Calculated properties

| Compound | Space group | Method | Mean linear thermal expansion at 300 K by a learned potential [10⁻⁶/K] | Mean linear thermal expansion from 300 to 1000 K by a learned potential [10⁻⁶/K] | Mean Grüneisen parameter at 300 K by a learned potential | Thermal pressure coefficient at 300 K by a learned potential [MPa/K] | Thermal expansion along a at 300 K by a learned potential [10⁻⁶/K] | Thermal expansion along b at 300 K by a learned potential [10⁻⁶/K] |
|---|---|---|---|---|---|---|---|---|
| MgN₄P₂ | R3̄ | a learned potential, quasi-harmonic to first order, on a structure that the potential relaxed and DFT didn't | 1.6 | 3.1 | 0.43 | 0.93 | 0.9 | 0.9 |